PBE gives ZrTi3O8 (P-4m2) (-1.5% uniaxial strain along [001]) an average lateral strain of 0.459 %. PBEsol gives Pd5GaAs (P4/mmm) (-1% uniaxial strain along [110]) an average lateral strain of 0.313 %.